According to r²SCAN, Yb7Pb3H2 (I4/mmm, tetragonal) has a bulk modulus B_0 of 41 GPa.
According to r²SCAN, ScMgNi2Al4 (Amm2) has a bulk modulus B_0 of 104 GPa.